Calculated properties

Compound & Space group & Method & Remark & Energy of formation [eV per atom] \\
\hline
Y2Hf3C4P & R3m & PBE & doubtful: it includes the strain energy of another functional's geometry & -0.82 \\